Simulation summary

Task: estimate the LAK on r2SCAN geometries result for an O atom (bonded to 2 In and 2 Zn; to 1 In, 1 Ga and 2 Zn without the defect; 3.17 Å from the defect) at an O vacancy holding one H (charge -1; as H on metal; the missing O was bonded to 2 In and 1 Zn; nearest metals In at 1.6 Å, In at 1.8 Å, Zn at 2.2 Å, Zn at 2.6 Å and In at 3.4 Å) in low-density a-InGaZnO<sub>4</sub> model with ρ = 5.24 g·cm⁻³ (remark: such values missed their lab check; a learned potential made the glass; metals trap two of the electrons, and in HSE06 such forms are almost never as stable as charge +1).
Answer: ¹⁷O NMR quadrupolar coupling parameter C_Q 2.26 MHz